Simulation summary

Task: estimate the r²SCAN+rVV10 result for the monoclinic BaSr5Te6(111) surface in C2/m (outermost layer Sr2Te2, subsurface BaSrTe2).
Answer: γ_surf 0.62 J/m2